Calculated properties

AlN, Se_{N} center, charge 0, spin 1/2, about Cs symmetry, nucleus: N with 4 Al at 1.86 to 1.90 Å, 1.88 Å from the atom with the most spin, mean of 2 alike
functional: DD-PBE0 on HSE06 geometries
isotropic ¹⁴N hyperfine coupling a: 36.0 MHz
axial ¹⁴N hyperfine coupling b (A∥ = a + 2b): 2.20 MHz
quadrupole coupling eQVzz/h of ¹⁴N: -0.59 MHz
net spin on the atom (in its Voronoi cell): 0.057 electrons